{"compound": "Ba4N2Cl", "space_group": "R-3m", "method": "r²SCAN+rVV10", "magnetization M [Bohr magnetons per atom]": 0.00}